First-principles data

With PET-OMat-S (machine-learned potential), we obtain for tetragonal Ni₂TmB₂C (I4/mmm) (shear strain of +3% between the [001] and [100] directions) a strain energy of 1.584 meV/atom and a τ_shear of 1.654 GPa.
With r²SCAN, we obtain for BaSrTi2O6 (P4/mmm) (+3% shear strain between [110] and [001]) an average distance from each atom to its closest neighbor of 2.101 Å, a shortest O–X distance (X in the first shell) of 1.921 Å and a distance from O to its farthest first-shell neighbor of 2.037 Å.